compound & symmetry & functional & remark & energy of mixing from Al2AsSb and Al2PSb in the R3m structure [meV/atom] \\
\hline
Al6AsP2Sb3 & No. 8 & PW91 & doubtful: it includes the strain energy of another functional's geometry & -0.488 \\